Computed values

| compound | symmetry | system | functional | valence band maximum below the vacuum level [eV] |
|---|---|---|---|---|
| Ga2AlAs2Sb(010) | Cm | 4.2 Å film | PBEsol+D3 | 5.14 |